According to r²SCAN+rVV10, MnTiTe3 (space group R-3) has a Mn 3d PDOS per atom integrated over occupied states of 5.4, a mean energy of the filled manganese 3d states measured from the Fermi level of -3.66 eV, a Ti 3d PDOS per atom integrated over occupied states of 2.8, a mean energy of the filled titanium 3d states measured from the Fermi level of -2.55 eV, a Te 5s PDOS per atom integrated over occupied states of 1.8 and a mean energy of the filled tellurium 5s states measured from the Fermi level of -11.52 eV. At the r²SCAN shifted to the HSE06 gap level, Na2HgGeO4 (space group Pmn21) shows a na(589 nm) of 1.96, an index of refraction for b-polarized light (589 nm) of 1.84 and a refractive index for 589 nm light polarised parallel to the c-axis of 1.88. At the r²SCAN + spin-orbit coupling level, C12H9ClN2O4 (space group P-1, #2) shows a spin splitting ΔEVB of 0.00 meV, a VB spin-splitting coefficient α of 0.00 eV Å, a conduction-band spin splitting of 0.00 meV and a spin-splitting coefficient αCB of 0.00 eV Å. According to r²SCAN+rVV10, BaPtAuBiSb (space group P21/m) has a heat of formation of -0.75 eV atom⁻¹.